First-principles data

C20H20CuN10O8 (space group P-1)
functional: r2SCAN+rVV10
depth of the opposite-spin VBM below the overall VBM: 0.00 eV
CBM offset between the two spin channels: 1.73 eV

BiCuPdTe3 (space group P212121, No. 19)
functional: r2SCAN+rVV10
density of states effective mass for electrons: 0.62 m_e
CB effective density of states at 300 K: 1.2e+19 cm^-3
energy offset of the second conduction band from the first: 0.00 eV
mh: 0.78 m_e
DOS effective mass m*_DOS (holes): 3.1 m_e
effective valence band density of states (300 K): 1.4e+20 cm^-3

AuCl2F2Tl (space group C2/c, No. 15)
functional: HSE06
calculated min. direct gap: 2.49 eV
calculated SOC-corrected band gap: 2.56 eV
calculated lowest direct energy gap with spin–orbit effects: 2.56 eV

ZrCr5P3 (space group P21/m)
functional: r2SCAN
average QTAIM atomic volume of Zr: 13.7 Å³
average QTAIM atomic volume of Cr: 10.7 Å³
average QTAIM atomic volume of P: 17.6 Å³

IrMo3 (space group Pm-3n, No. 223)
functional: r2SCAN
main component Vzz of the EFG tensor at Mo: 2.86 ×10²¹ V/m²
quadrupole asymmetry parameter for molybdenum: 0.00
magnitude of e²qQ/h at the Mo site: 1.52 MHz
maximum molybdenum nuclear quadrupole resonance (NQR) frequency: 0.456 MHz
main component Vzz of the EFG tensor at Ir: 0.00 ×10²¹ V/m²

PtAg5Au4 (space group P4/mmm)
functional: r2SCAN
CIE 1976 lightness: 88
color coordinate a*: -3
b* value: 20
C*ab: 20

O3RbReS (space group P21/c, No. 14)
functional: r2SCAN+SOC
magnitude of the valence-band spin splitting: 0.00 meV
coefficient α of the SOC-induced valence-band spin splitting: 0.00 eV Å
conduction-electron spin splitting: 0.00 meV
spin-splitting coefficient αCB: 0.00 eV Å

BiBr6Cu2 (space group C2/m, No. 12)
functional: r2SCAN+rVV10
atomic volume: 29.8 Å3/atom

H4La2S (space group R-3m, No. 166)
functional: r2SCAN
atomic volume: 14.7 Å3/atom

BaCuAuP (space group P4/nmm)
functional: r2SCAN
shear modulus: 25.2 GPa
tensile modulus: 66.8 GPa
Poisson ratio (ν): 0.33
calculated density: 7.96 g/cm3
K: 64.2 GPa
A^U: 1.0

angelellite (As2Fe4O11)
functional: r2SCAN+U
antiferromagnetic transition temperature: 150 K
MFA critical temperature Tc: 764 K
paramagnetic Curie–Weiss temperature: -593 K
magnon bandwidth W: 68 meV
fastest spin-wave speed: 12 km/s
spin-wave velocity along the slowest direction: 4.0 km/s

AuC2Ti4 (space group Cmcm, No. 63)
functional: r2SCAN
bare conduction-electron plasma energy Ep: 3.12 eV
unscreened plasma energy (minimum over polarisation directions): 1.94 eV
lowest plasmon excitation energy: 15.20 eV
solar absorptance of an opaque sample: 47 %
daylight transmittance of a 10 nm film: 29 %
width of the photon-energy range with hyperbolic dispersion: 0.00 eV

Al4Cu3O12Pa (space group Im-3, No. 204)
functional: r2SCAN
magnetic moment at the Cu site: 0.47 μB
magnetic moment at the O site: 0.05 μB

Cu5Ni5Zn2 (space group C2/m, No. 12)
functional: r2SCAN
R at λ = 450 nm: 56 %
R at λ = 550 nm: 58 %
R at λ = 633 nm: 62 %
R at λ = 650 nm: 63 %

GePt6Y (space group P4/mmm, No. 123)
functional: r2SCAN
avg. Im ε_inter for λ from 800 to 2500 nm: 28

Cl5CuHgK (space group C2/c, No. 15)
functional: r2SCAN+U+rVV10
atomic volume: 26.3 Å3/atom

AcAsCaH2 (space group Cmcm, No. 63)
functional: r2SCAN
calculated E_gap: 0.73 eV

C12H14N2O (space group P-1, No. 2)
functional: HSE06
calculated min. direct gap: 2.23 eV
calculated SOC-corrected band gap: 2.20 eV

At2Lu2Sn (space group R-3m, No. 166)
functional: r2SCAN+rVV10 shifted to the HSE06 gap
n(0): 3.45
high-frequency dielectric constant: 11.9
refractive index at 589 nm: 2.39
birefringence Δn at long wavelengths: 0.738
birefringence value (Δn) at λ = 589 nm: 1.726
lowest photon energy with direct absorption coefficient α_dir ≥ 1 μm⁻¹: 1.07 eV

CaPdSb (space group Pnma)
functional: r2SCAN
atomic volume: 22.6 Å3/atom

CuLa6Rh3 (space group P21/m, No. 11)
functional: r2SCAN
average QTAIM atomic volume of La: 27.5 Å³
average QTAIM atomic volume of Rh: 32.5 Å³
average QTAIM atomic volume of Cu: 31.0 Å³

CuF11NaZr2 (space group P-1, No. 2)
functional: r2SCAN
elastic constant C11: 44.9 GPa
elastic constant C12: 18.7 GPa
elastic constant C13: 28.5 GPa
elastic constant C22: 60.1 GPa
elastic constant C23: 32.9 GPa
elastic constant C33: 134 GPa

Zr3CoC (space group Cmcm)
functional: r2SCAN
orbital-resolved DOS at EF for Zr 4d (eV⁻¹ per Zr atom): 0.70
orbital-resolved DOS at EF for Co 3d (eV⁻¹ per Co atom): 0.58
orbital-resolved DOS at EF for C 2p (eV⁻¹ per C atom): 0.15

As2Cs2O6Sr (space group R-3m, No. 166)
functional: r2SCAN shifted to the HSE06 gap
lowest photon energy with direct absorption coefficient α_dir ≥ 1 μm⁻¹: 5.08 eV
calculated onset energy in excess of the band gap Eg: 0.02 eV
lowest photon energy with direct absorption coefficient α_dir ≥ 10 μm⁻¹: 5.54 eV
direct optical absorption coefficient α at λ = 589 nm: 0.00 per μm
photovoltaic efficiency limit of a 0.5 μm film from direct optical transitions: 0.0 %